## CaCu4Mn2O8 (I4/mmm)
r2SCAN+U results
energy lowering from the trial's own spin structure to the most stable one found, whether collinear or non-collinear: 0.0 meV per magnetic atom
energy lowering due to spin noncollinearity with the structure frozen: 0.0 meV per magnetic atom
stabilisation energy of non-collinear magnetic order with respect to the lowest-energy collinear order: 0.0 meV per magnetic atom
noncoplanar energy gain ΔE vs. the lowest collinear or coplanar spin arrangement: 0.0 meV per magnetic atom
energy gain of the most stable spin configuration, collinear or otherwise, over ferromagnetic alignment: 78 meV per magnetic atom
magnetization allowing for noncollinear spins: 0.23 T